DFT results

According to DFT (PBEsol), Co1 Ge1 Mn1 Rh1 in F-43m, #216 has a density of states N(E) averaged over approximately E_F ± 0.4 eV of 0.390 states/eV per atom, a spin polarization ratio near the Fermi energy of 45.01 %, a modulus of rigidity (Hill average) of 79.73 GPa, a Young's modulus (Voigt–Reuss–Hill average) of 213.3 GPa, a C11 of 284.6 GPa and a C12 of 186.4 GPa.
According to r2SCAN+SOC, Y at a substitutional site in α-tantalum (x_Y = 1.85%) has a density of states N(E) averaged over approximately E_F ± 0.4 eV of 1.302 states/eV per atom.
At the DFT (PBEsol) level, Mn at the Fe position in full-Heusler FeCo2Ga (site fraction 1/8) shows a density of states N(E) averaged over approximately E_F ± 0.4 eV of 0.471 states/eV per atom, a spin polarization ratio near the Fermi energy of 6.43 % and a highest spin moment of any atom of 2.875 Bohr magnetons.
According to DFT (PBEsol), a neutral S-on-Cu antisite in copper disulfide in R-3m, #166 (24 atoms/cell) has a density of states N(E) averaged over approximately E_F ± 0.4 eV of 0.359 states/eV per atom.
According to DFT (PBEsol), Pt substituting for Ag in PdAu4Ag4 in I4/mmm (1 in 12) has a density of states N(E) averaged over approximately E_F ± 0.4 eV of 0.309 states/eV per atom.
At the vdW-DF-cx level, Al4 Fe1 Mn8 V3 in Pm-3m, #221 (remark: doubtful) shows a density of states N(E) averaged over approximately E_F ± 0.4 eV of 0.823 states/eV per atom, a spin polarization ratio near the Fermi energy of -49.79 % and a highest spin moment of any atom of 1.396 Bohr magnetons.
At the r2SCAN+SOC level, a neutral Sb-on-Sc antisite (next to 4 Sb and 2 Se) in Sc4Sb3Se in Cmmm (32-atom cell) shows a density of states N(E) averaged over approximately E_F ± 0.4 eV of 0.335 states/eV per atom.
At the hybrid DFT (HSE06) level, Ir1 Mo1 Rh1 W1 in Pmmm, #47 shows a density of states N(E) averaged over approximately E_F ± 0.4 eV of 0.385 states/eV per atom.